DFT results

DFT-PBE run on GeCSi10 (Cm, no. 8) finished: shear modulus (VRH average) = 64.92 GPa, Young's modulus E in the Hill approximation = 157.9 GPa, frequency of the highest optical mode at Γ in the computed cell = 664.2 cm^-1, Poisson's ratio (Voigt–Reuss–Hill average) = 0.216, Vickers hardness HV from an empirical formula = 9.803 GPa, longitudinal acoustic velocity (polycrystalline average) = 8.180 km/s
vdW-DF2 run on RuCuAl4 (R-3m), (11-20) surface, 4.1 Å film finished: mean density of states in a window of roughly ±0.2 eV centred on EF = 0.718 states/eV per atom